With hybrid DFT (HSE06), we obtain for interstitial Ru in 2H-WSe2 (P63/mmc) a shortest Ru–Se bond length, q = +2 of 2.50 Å, a shortest Ru–Se bond length, q = +1 of 2.36 Å, a shortest Ru–Se bond length, q = 0 of 2.33 Å, a shortest Ru–Se bond length, q = -1 of 2.31 Å and a shortest Ru–Se bond length, q = -2 of 2.30 Å.